With r²SCAN on HSE06 geometries, we obtain for Mn on B's site in BN (space group F-43m) (charge -1, spin 5/2, about Td symmetry, nucleus: B with 4 N at 1.56 to 1.57 Å, 4.42 Å from the atom with the most spin, mean of 12 alike) a C_Q(¹¹B) of -0.14 MHz and an atomic spin population (Voronoi partitioning) of 0.001 electrons.